Computed values

HfO2(001) (monoclinic, hydroxylated, bridging OH at 7.6 nm⁻²), O atom (in Cl2HHfO; bonded to H and Hf, and to Hf of the surface) of the adsorbed product of the step O-HfCl3* + H2O → O-HfCl2(OH)* + HCl (earlier: HfCl4 binds at O-H and loses Cl as HCl), 0.95 nm⁻² coverage
functional: PBEsol ΔSCF on r²SCAN+rVV10 geometries
remark: its lab check passed, but had no case like this; the product may have lower forms
O 1s core ionization energy (relative to the vacuum level of the surface with no adsorbate, calibrated using one experimental peak): 537.20 eV
O 1s chemical shift referenced to the substrate's own O 1s line: 1.79 eV

α-cristobalite SiO2(101) with 4.9 single silanols per nm², surface O atom (bonded to Si, and to Co of the adsorbate; 0.4 Å below the adsorbate-free surface's top heavy atom) beside the adsorbed product of the step O-H* + Co(iPr-amd)2 → O-Co(iPr-amd)* + HiPr-amd (iPr-amd = N,N'-diisopropylacetamidinato), coverage 0.61 per nm²
functional: r²SCAN ΔSCF on r²SCAN+rVV10 geometries
remark: its lab check passed, but had no case like this; the product may have lower forms
O 1s core ionization energy (relative to the vacuum level of the surface with no adsorbate, calibrated using one experimental peak): 535.62 eV
O 1s chemical shift referenced to the substrate's own O 1s line: -2.35 eV
initial-state O 1s chemical shift referenced to the substrate signal: -1.60 eV
O 1s core-level shift from the substrate line (final-state part only): -0.75 eV

fluorinated wurtzite ZnO(10-10), with 11.9 F per nm², surface O atom (bonded to 2 Zn, and to B of the adsorbate; 1.5 Å below the adsorbate-free surface's top heavy atom) beside reacted BCl3 (split into BCl2 (on O) and Cl (on Zn)), coverage 0.75 per nm²
functional: HSE06 ΔSCF on r²SCAN+rVV10 geometries
remark: its lab check passed, but had no case like this; the surface is metastable, as it has a lower form; other products may be lower
O 1s core ionization energy (relative to the vacuum level of the surface with no adsorbate, calibrated using one experimental peak): 538.90 eV
O 1s chemical shift referenced to the substrate's own O 1s line: 1.66 eV

hydroxylated α-Al2O3(0001) slab carrying 15.3 bridging OH groups per square nanometer of surface, O atom (in C5O5W; bonded to C; 5.6 Å above the adsorbate-free surface's top heavy atom) of the adsorbed product of the step W(CO)6 → W(CO)5* + CO, 0.73 nm⁻² coverage
functional: HSE06 ΔSCF on r²SCAN+rVV10 geometries
remark: its lab check passed, but had no case like this; the product may have lower forms
O 1s core ionization energy (relative to the vacuum level of the surface with no adsorbate, calibrated using one experimental peak): 536.83 eV
O 1s chemical shift referenced to the substrate's own O 1s line: 2.67 eV